DFT results

## tetragonal Fe7PtN2 [P4/mmm, No. 123]
r2SCAN meta-GGA results
average volume per atom: 11.1 Å^3/atom

## orthorhombic ordered In0.75Al0.25N [Pmn21, No. 31]
r2SCAN meta-GGA results
average volume per atom: 14.1 Å^3/atom